Within HSE06+SOC, hole transport in tetragonal ordered Mg₀.₂₅Hg₀.₅Cd₀.₂₅Se in #121 is found to have a S (600 K, doping 1e+18 cm⁻³) of 615 μV/K, a S (600 K, doping 1e+19 cm⁻³) of 418 μV/K, a S (600 K, doping 1e+20 cm⁻³) of 230 μV/K and a S (600 K, doping 1e+21 cm⁻³) of 93 μV/K.
Within HSE06+SOC, conduction-band electrons in hydroxylborite (BH₃Mg₃O₆) is found to have a S (600 K, doping 1e+18 cm⁻³) of -552 μV/K, a S (600 K, doping 1e+19 cm⁻³) of -355 μV/K, a S (600 K, doping 1e+20 cm⁻³) of -171 μV/K and a S (600 K, doping 1e+21 cm⁻³) of -43 μV/K.
Within r²SCAN+SOC, hole transport in trigonal BaO₉Si₄ in #150 is found to have a S (600 K, doping 1e+18 cm⁻³) of 740 μV/K, a S (600 K, doping 1e+19 cm⁻³) of 542 μV/K, a S (600 K, doping 1e+20 cm⁻³) of 344 μV/K and a S (600 K, doping 1e+21 cm⁻³) of 152 μV/K.
Within r²SCAN+SOC, hole transport in tetragonal GaLa₅Te₈ in #82 (remark: The undoped crystal's own electrons and holes change the coefficient by 10 μV/K or more up to 10¹⁸ per cm³ at 900 K, and the second set's often at heavier doping and lower temperature too. Those values hang on the gap, and on giving electrons and holes the same relaxation time. r2SCAN usually makes a gap too narrow. HSE06 gives these bands a gap of 1.38 eV) is found to have a S (600 K, doping 1e+18 cm⁻³) of 646 μV/K, a S (600 K, doping 1e+19 cm⁻³) of 448 μV/K, a S (600 K, doping 1e+20 cm⁻³) of 252 μV/K and a S (600 K, doping 1e+21 cm⁻³) of 70 μV/K.
Within r²SCAN+SOC, conduction-band electrons in hexagonal ordered W₀.₂₅Mo₀.₇₅Te₀.₅S₁.₅ in #187 (remark: The undoped crystal's own electrons and holes change the coefficient by 10 μV/K or more up to 10²⁰ per cm³ at 300 K, up to 10²⁰ at 600 K and up to 10²¹ at 900 K, and the second set's often at heavier doping and lower temperature too. Those values, of which some even have their sign reversed, hang on the overlap, and on giving electrons and holes the same relaxation time. r2SCAN can close a real gap) is found to have a S (600 K, doping 1e+18 cm⁻³) of 10 μV/K, a S (600 K, doping 1e+19 cm⁻³) of 8 μV/K, a S (600 K, doping 1e+20 cm⁻³) of -9 μV/K and a S (600 K, doping 1e+21 cm⁻³) of -53 μV/K.
Holes in Sc2Rh5GaB2 in P4/mbm was studied in r²SCAN+SOC (remark: The undoped crystal's own electrons and holes change the coefficient by 10 μV/K or more up to 10²¹ per cm³ at 300 K, up to 10²¹ at 600 K and up to 10²¹ at 900 K, and the second set's often at heavier doping and lower temperature too. Those values hang on the overlap, and on giving electrons and holes the same relaxation time. r2SCAN can close a real gap. HSE06 gives these bands no gap), where its S (600 K, doping 1e+18 cm⁻³) equals 36 μV/K, its S (600 K, doping 1e+19 cm⁻³) equals 36 μV/K, its S (600 K, doping 1e+20 cm⁻³) equals 35 μV/K and its S (600 K, doping 1e+21 cm⁻³) equals 29 μV/K.
Conduction-band electrons in orthorhombic Ag₂CdS₂Se₂Si in #42 was studied in r²SCAN+SOC, where its S (600 K, doping 1e+18 cm⁻³) equals -361 μV/K, its S (600 K, doping 1e+19 cm⁻³) equals -177 μV/K and its S (600 K, doping 1e+20 cm⁻³) equals -57 μV/K.
Hole transport in trigonal ordered W₀.₂₅Mo₀.₇₅Te₀.₅Se₁.₅ in #156 was studied in HSE06+SOC, where its S (600 K, doping 1e+18 cm⁻³) equals 619 μV/K, its S (600 K, doping 1e+19 cm⁻³) equals 428 μV/K, its S (600 K, doping 1e+20 cm⁻³) equals 230 μV/K and its S (600 K, doping 1e+21 cm⁻³) equals 54 μV/K.